## bare NiAl(110) surface, surface Ni atom (bonded to 6 Al and 4 Ni, and to C of the adsorbate; 0.1 Å below the adsorbate-free surface's top heavy atom; one of 2 alike) beside reacted hexafluorobutadiene (split into 2 × F (on Al) and C4F4 (on Al and Ni)), adsorption density 1.08 nm⁻²
RPBE ΔSCF on r2SCAN+rVV10 geometries results
remark: its lab check passed, but had no case like this; other products may be lower
E_B(Ni 2p3/2) (E_F = 0, calibrated to one experimental line): 852.79 eV
Ni 2p3/2 binding energy shift relative to the substrate peak: -0.08 eV

## YAG (Y3Al5O12) (space group #230), magnesium in an interstitial position (Mg_i)
HSE06 hybrid DFT results
remark: a lower state may be missing; the host's gap may be too narrow; this method missed its lab check
(+/2+) defect level above the top of the valence band: 5.63 eV
(+/2+) defect level below the bottom of the conduction band: 0.66 eV

## Ru(0001) with no preadsorbed species, band of the symmetric C-H stretch of CH3 bonded to N (4 modes per cell) at the reacting site after the step Hf(NMe2)4 → Hf(NMe2)3* + NMe2*, lateral cell size 1.0 nm²
GGA-PBEsol results
remark: the product may have lower forms
mean internuclear distance r of the bonds taking part in the stretch: 1.117 Å

## CoSi2 (space group Fm-3m), free-standing 1.23 nm thick (111) film, 12 atomic layers, both faces Si-terminated and cut 0.77 Å above the next Co layer, with 8.2 Cl atoms/nm² adsorbed in an ordered layer on the top face
RPBE on rescaled r2SCAN geometries results
remark: not checked against measurements
E_ads per Cl atom (vs. ½ Cl2, negative = exothermic, ZPE excluded): -1.61 eV

## insertion WO2Cl2(g) + SiF2(g) → WO2(SiClF2)Cl(g)
ωB97X-D3(BJ) results
remark: a species has a lower, rearranged form
d(W–Cl) of the broken bond in the product: 3.71 Å
Mayer bond order of the broken W-Cl bond in the product: 0.05
W–Si internuclear separation for the product's new bond: 2.55 Å
Mayer bond order of the new W-Si bond in the product: 0.90
Si–Cl internuclear separation for the product's new bond: 2.03 Å
Mayer bond order of the new Si-Cl bond in the product: 1.22

## Ni(CH3NC(CH3)NCH2) adsorbed on Ni/Si-terminated NiSi(111)
r2SCAN+rVV10//rev-vdW-DF2 results
remark: the same calculation in rev-vdW-DF2 missed its lab check
E_f (vs. Ni(s), CH4(g), NH3(g), H2(g)): 2.52 eV

## hexagonal HfB2, crystal structure from r2SCAN
HSE06 hybrid DFT results
ballistic-limit conductance per cross-sectional area, current crossing the (0001) plane: 0.332 ×10¹⁵ S/m²
ballistic-limit conductance per cross-sectional area, current crossing the (10-10) plane: 0.353 ×10¹⁵ S/m²
ballistic-limit conductance per cross-sectional area, current crossing the (11-20) plane: 0.355 ×10¹⁵ S/m²
ballistic-limit conductance per cross-sectional area, current crossing the (10-11) plane: 0.353 ×10¹⁵ S/m²

## amorphous In-Ga-Zn oxide (In:Ga:Zn = 4:1:1), O atom (bonded to 3 In and 1 Zn; 3.46 Å from the defect) at interstitial H (charge -1; as a hydroxyl; nearest metals Ga at 2.3 Å, In at 2.4 Å, In at 2.6 Å, Zn at 2.7 Å and In at 2.7 Å)
LAK on r2SCAN geometries results
remark: such values missed their lab check; a learned potential made the glass; metals trap two of the electrons, and in HSE06 such forms are almost never as stable as charge +1
¹⁷O quadrupole coupling constant (C_Q): 2.45 MHz